Formula  Space group  Method  Real part ε1 of the complex permittivity for 633 nm light  Absorptive part ε2 of the complex permittivity for 633 nm light
Ca2Pt5Be4  Fmmm, no. 69  DFT (r2SCAN)  -10  15
MgAg6Au  P4/mmm, no. 123  DFT (r2SCAN)  -17  3.0